Computed values

DFT (r2SCAN) run on Si₀.₅Ge₀.₅(100)(2×1) with one H at each end of every dimer, after taking up 2.4 × 10¹⁴ HF/cm², recoil ejection of GeH2 from the surface, kick along the outward normal to the group GeH2 as a whole, which has 1 Ge-Si and 1 Ge-Ge bonds to the surface and whose Ge lies 2.98 Å below the highest atom, 1.22 nm² cell at 0 K finished: bond length d_Ge–Si to the substrate before the impulse = 2.39 Å, length of its Ge-Ge bond to the surface (before the kick) = 2.43 Å, mean Ge-H bond length within the group (before the kick) = 1.54 Å, total Bader charge of the group before recoil = -0.11 e